Calculated properties

Within r2SCAN, NiSr2BaSi2O8 (space group P-3m1, #164) is found to have a mean atomic volume of 13.0 A^3/atom.

Within r2SCAN, In2NP (space group P3m1, #156) (at 0.5 gigapascals) is found to have a mean atomic volume of 20.2 A^3/atom.

ordered GeSe0.5Te0.5 (space group I-42d, #122) was studied in PET-OMat-S (machine-learned potential), where its mean atomic volume equals 33.0 A^3/atom.

Au4Pd2Sr (space group I4/mmm, #139) was studied in r²SCAN+SOC, where its mean atomic volume equals 19.0 A^3/atom.

PtSnS2Te2 (space group P2/m, #10) (-2.4% axial strain in the [100] direction) was studied in LDA (remark: doubtful: it relaxed to a cell whose proportions differ from the given one's by over 8%), where its mean atomic volume equals 23.2 A^3/atom.

Within mBEEF, InFeMn2 (space group F-43m, #216) (remark: not the ground state) is found to have a mean atomic volume of 15.8 A^3/atom.

Zr2HfSSe5 (space group P3m1, #156) was studied in r²SCAN+D3(BJ), where its mean atomic volume equals 24.9 A^3/atom.

Within r2SCAN, VTi2Si6 (space group C222, #21) is found to have a mean atomic volume of 13.5 A^3/atom.

Zn2Ti3Zr3Si (space group P-62m, #189) was studied in LDA, where its mean atomic volume equals 17.1 A^3/atom.

Within GFN1-xTB (tight binding), ordered In0.25Ga0.75P (space group Amm2, #38) is found to have a mean atomic volume of 23.2 A^3/atom.

Within r²SCAN+D3(BJ), Sb2S2Se (space group R-3m) (at 3 GPa) is found to have a mean atomic volume of 23.5 A^3/atom.

Within PBEsol, SnLi2N2 (space group P-3m1, #164) is found to have a mean atomic volume of 10.0 A^3/atom.